formula & space group & case & functional & remark & result \\
\hline
PtF6/SiH(CH3)3 process for Pt, PtF6(g) + 3 SiH(CH3)3(g) → Pt(s) + 3 SiF(CH3)3(g) + 3 HF(g) & - & - & rev-vdW-DF2 & this method missed its lab check, putting depositions too far uphill & electronic energy change of the reaction, ΔE -12.74 eV; free energy of reaction, ΔG_r, at 200 °C and a partial pressure of 1 bar for each gas -13.86 eV; free energy of reaction, ΔG_r, at 300 °C and a partial pressure of 1 bar for each gas -14.12 eV; free energy of reaction, ΔG_r, at 400 °C and a partial pressure of 1 bar for each gas -14.39 eV \\
bixbyite In2O3 & Ia-3 & Y on In's site, on the In site with 6 O neighbours at a mean 2.19 Å, net spin 1 μB at charge +1 and 0 μB at charge 0 & HISS + one-dimensional multiphonon theory with HSE06 coupling & the host also self-traps holes; from an extrapolated curve; such values missed their lab check badly, and real capture can be far faster & σ_p(T = 300 K) for direct multiphonon capture of a hole at a defect of charge 0 2.7e-16 cm² \\
gas-phase protolysis NiCp2 + HBr → NiCpBr + CpH & - & - & ωB97X-D3(BJ) & - & S(products) − S(reactants) at 298 K and 1 bar 37.7 J/(mol K); ZPE contribution to the enthalpy of reaction 11.0 kJ mol⁻¹ \\
hydrogenated amorphous silicon carbonitride (SiCN:H) with 21% H (modelled as Si46N32C26H28) & - & reaction Si-N + HCl → Si-Cl + H-N of one molecule with one Si-N bond, at one 1.71 Å bond picked for a low transition state and as typical, with the attacked Si bonded to 1 H and 3 N, and the leaving N to 1 H and 2 Si at angles of 92° and 131° to the bond & r2SCAN+rVV10 & this method missed its lab check on reaction energies; the glass is a bond-switching model; this glass's gap and easiest reactions may be those of defects; the attacked bond doesn't fully break & energy of the product minus that of the free molecule plus the empty glass -1.19 eV \\
Co/Si-terminated CoSi2(110) with B in a subsurface interstitial position & - & 1.2 × 10¹⁴ B atoms/cm², most stable position in the 2.15–4.3 Å depth range & rev-vdW-DF2 & - & smallest of the three boron vibration frequencies in the rigid-lattice approximation 401 cm⁻¹; vibrational wavenumber of B in the frozen host (intermediate mode of three) 449 cm⁻¹; highest of the three vibrational frequencies of B (host atoms fixed) 664 cm⁻¹ \\
V_O in a-In-W-O (In:W = 5:1) & - & averaged over sites & HISS & a learned potential made the glass; not checked against measurements; single trapped electrons weren't searched, and may be lower in hybrids; leaves out sites that trap nothing; at some sites another trap is over 1 eV lower & (0/2+) level's depth below the conduction band minimum 0.23 eV; depth of the ε(+2/0) transition level below the CBM, after any downhill hop at each charge 0.06 eV; thermodynamic +2/0 transition level measured down from the CBM, both charges on a single site 0.56 eV \\
gaseous Co(acac)(CO) & - & name: (acetylacetonato)(carbonyl)cobalt & B2GP-PLYP-D3(BJ)//ωB97X-D3(BJ) & not checked against measurements & vertical ionisation energy (VIE) 8.16 eV; first adiabatic ionization energy 7.51 eV \\
freestanding anatase (I41/amd) TiO2 (101) slab with 6 cation layers & - & 2×1 cell, bare, 1 Ge_Ti per 39 Å² cell, dopants in the second cation layer & r2SCAN+rVV10 & not checked against measurements & mean Δ bond vector, doped vs undoped, in cation layer 1 from the dopant-side face 0.03 Å; mean Δ bond vector, doped vs undoped, in cation layer 2 from the dopant-side face 0.05 Å; mean Δ bond vector, doped vs undoped, in cation layer 3 from the dopant-side face 0.03 Å; mean Δ bond vector, doped vs undoped, in cation layer 4 from the dopant-side face 0.01 Å; mean Δ bond vector, doped vs undoped, in cation layer 5 from the dopant-side face 0.01 Å; mean Δ bond vector, doped vs undoped, in cation layer 6 from the dopant-side face 0.00 Å \\